Calculated properties

formula  space group  case  theory  result
tetragonal AlPdCaSi2  I-4m2  +3.6% equibiaxial strain in (100)  optB88-vdW  V/N 18.6 A^3/atom
orthorhombic Nb3CO2  Amm2  -  HSE06 hybrid DFT  density of electronic states g(E) within roughly 0.4 eV on either side of the Fermi level 0.264 states/eV per atom